Computed values

formula & case & method & remark & result \\
\hline
initially unpassivated iridium (111) surface with fluorine adsorbed to an areal density of 7.9 atoms/nm² & 0.76 nm² cell & RPBE//r2SCAN+rVV10 & r2SCAN+rVV10 missed its lab check on level shifts & electronic work function 7.25 eV; change in work function from the unmodified surface 1.90 eV \\
near-interface Si vacancy in SiO2/Si(110) & 6.7 Å into the Si from interface 1, at a site bonded to 4 Si & HSE & one site in one model; this method missed its lab check & Fermi-contact term A_iso for Si-29, atom of highest spin density, q = +1 -234.0 MHz \\
amorphous indium gallium zinc oxide with an atomic ratio of In:Ga:Zn = 1:4:1 & O atom (bonded to 1 In and 2 Ga; 3.16 Å from the defect) at an O vacancy holding one H (charge +1; as H on metal; the missing O was bonded to 3 Ga; nearest metals Ga at 1.8 Å, Ga at 2.0 Å, Ga at 2.2 Å, Ga at 3.1 Å and Zn at 3.1 Å) & LAK on r2SCAN geometries & such values missed their lab check; a learned potential made the glass & ¹⁷O quadrupole coupling constant (C_Q) 5.47 MHz \\
single Sb atom on free-standing graphene with a one-ring six-atom hole & where it lands & r2SCAN+rVV10 & this method missed its lab check & out-of-plane distance from the centre plane of the sheet 0.52 Å \\
CH3CHO* → CH2CHO* + H* on Mo(110) & - & r2SCAN+rVV10//rev-vdW-DF2 & the same calculation in rev-vdW-DF2 missed its lab check & forward activation barrier from the adsorbed reactant 0.33 eV; saddle-point energy with respect to the gaseous reactant -2.08 eV \\
amorphous indium gallium zinc oxide with an atomic ratio of In:Ga:Zn = 4:1:1 & O atom (bonded to 3 In; 3.25 Å from the defect) at an O vacancy holding one H (charge -1; as H on metal; the missing O was bonded to 1 In and 2 Ga; nearest metals Zn at 1.7 Å, In at 1.8 Å, In at 2.3 Å, In at 2.4 Å and Ga at 3.5 Å) & r²SCAN & such values missed their lab check; a learned potential made the glass; metals trap two of the electrons, and in HSE06 such forms are almost never as stable as charge +1 & ¹⁷O quadrupole coupling constant (C_Q) 5.23 MHz; ηQ 0.38 \\
amorphous indium gallium zinc oxide with an atomic ratio of In:Ga:Zn = 2:1:2 & Zn atom (neighbours O at 1.92, 1.94, 2.01 and 2.04 Å; H at 1.75 Å; nearest metal Ga at 2.91 Å; 1.75 Å from the defect) at interstitial H (charge 0; as H on metal; nearest metals Zn at 1.7 Å, Zn at 1.8 Å, In at 2.9 Å, In at 3.3 Å and In at 3.5 Å) & HSE06 on r2SCAN geometries & a learned potential made the glass; the structure isn't a minimum in HSE06; this form is never the stable one in HSE06 & l = 0 component of the spin population in the atom's PAW augmentation sphere -0.013 electrons; p contribution to the atom's net spin in its projector augmented-wave (PAW) sphere 0.001 electrons; d contribution to the atomic spin moment inside the PAW sphere 0.082 electrons \\
amorphous indium gallium oxide with an atomic In:Ga ratio of 1:1 & Ga atom (bonded to 4 O and 1 H; to 4 O without the defect; 2.05 Å from the defect) at interstitial H (charge -1; as H on metal; nearest metals In at 1.8 Å, Ga at 2.1 Å, In at 2.3 Å, Ga at 3.3 Å and In at 3.4 Å) & LAK on r2SCAN geometries & such values missed their lab check; a learned potential made the glass; usually not the lowest form at this charge & ⁷¹Ga NMR quadrupolar coupling parameter C_Q -21.4 MHz \\